Compound & Space group & Method & Result \\
\hline
CuPd4Se & C2/m & DFT-r2SCAN & density 10.52 g/cm³; mean distance to the nearest neighbour 2.540 Å; lattice constant a 9.165 Å; lattice constant b 4.334 Å; lattice constant c 5.646 Å; β of the conventional cell 126.9 ° \\
Cu3Ga2Sb & P4/mmm & DFT-PBEsol & energy of formation 0.10 eV/atom \\